DFT results

With r2SCAN, we obtain for La2Pd4Al3Si in P-4m2 (+0.8% biaxial strain in the (100) plane) a strain energy per atom of 1.097 meV per atom and a ⟨σ_∥⟩ (tension positive) of 1.284 GPa. With PBEsol, we obtain for Co₃NbB₂ in P6/mmm, hexagonal a lowest Γ-point phonon frequency excluding acoustic modes (imaginary reported as negative) of 114.4 1/cm. Calculations on Hg2ZnSb2 in P3m1 (-0.5% biaxial strain in the (0001) plane) with PBEsol yield a cell volume per atom of 25.0 A^3/atom. With rev-vdW-DF2, we obtain for CdSn₂O₃ in Pmn2₁, orthorhombic an electron band mass of 0.35 m_e. With HSE06, we obtain for Li₂RbTlTe₂ in P4mm, tetragonal a theoretical smallest valence-to-conduction band gap at the same k-point of 2.079 eV. Calculations on BiNbTaO₇F in Amm2, orthorhombic with SevenNet-l3i5 (machine-learned potential) (remark: without LO-TO splitting) yield a highest optical phonon frequency at Γ of 816 1/cm. Calculations on FeCs₂BrF₆ in I4/mmm, tetragonal (+2.4% uniaxial strain along [110]) with PBEsol+DMFT yield a largest persistent d-electron local moment in the paramagnet of 4.793 μB and a max. instantaneous d moment of 4.812 μB. With LDA, we obtain for TiCuB in R-3m a D(E) averaged from about 0.2 eV below to about 0.2 eV above E_F of 0.535 states/eV per atom. With PBEsol, we obtain for ScCuS₂ in P4̄m2, tetragonal (on the lattice of CuInS2) a median optical transition energy E_med of 3.541 eV. With HSE06, we obtain for Cd₄HgSSe₄ in R3m, rhombohedral a heat of formation of -0.66 eV/atom. Calculations on AuCuV₁₀ in C2/m, monoclinic with HSE06 yield a theoretical E_gap of 0.00 eV. With HSE06, we obtain for ZnCoSe2 in P-4m2 a theoretical E_gap of 2.49 eV. Calculations on Tl₃Lu in Pm3̄m, cubic with LDA+SOC yield a mean magnitude of the group velocity on the Fermi surface of 6.541 10⁵ m/s. With LDA, we obtain for KRb₂As in P6₃/mmc, hexagonal (remark: doubtful: it includes the strain energy of another functional's geometry) a heat of formation of -0.34 eV/atom. Calculations on NiPdCo₆ in Pmm2, orthorhombic with r2SCAN yield a cell volume per atom of 11.3 A^3/atom. With PBEsol, we obtain for MgZn3S4 in P3m1 a heat of formation of -0.95 eV/atom. Calculations on Pt₆MnZn₅ in Immm, orthorhombic with PBEsol (remark: not the ground state) yield a heat of formation of -0.53 eV/atom. Calculations on Ag2SnSbS4 in P2/m with PET-OMat-S (machine-learned potential) yield a K_0 of 65 GPa. With PET-OMat-S (machine-learned potential), we obtain for YAgSi in P63/mmc an elastic stiffness c44 of 52.44 GPa, a ν_VRH of 0.256, a longitudinal sound velocity v_l (polycrystalline) of 5.028 km s⁻¹, an isotropic aggregate V_S of 2.880 km s⁻¹ and a Debye temperature from elastic constants of 346.7 K. With HSE06, we obtain for CoPSiO in Pmc21 a theoretical E_gap of 0.00 eV. With PET-OMat-S (machine-learned potential), we obtain for PdCo₂IrSi₄ in Pmmm, orthorhombic a lowest Γ-point phonon frequency excluding acoustic modes (imaginary reported as negative) of -83.07 1/cm. Calculations on C₁₂H₁₄N₄O₆Zn in P1̄, triclinic with HSE06+D3(BJ) (remark: doubtful) yield a harmonic average of the effective mass of holes over crystal directions of 2.821 m_e. With PET-MAD-S 1.6 (machine-learned potential), we obtain for Al₂CS in R3̄m, rhombohedral a lowest Γ-point phonon frequency excluding acoustic modes (imaginary reported as negative) of 106.9 1/cm. Calculations on Al₂ZnO₄ spinel in Fd3̄m, cubic (+3.6% biaxial strain in the (111) plane) with rigid-ion Morse (force field) yield a strain energy per atom of 30.96 meV per atom and a ⟨σ_∥⟩ (tension positive) of 14.09 GPa.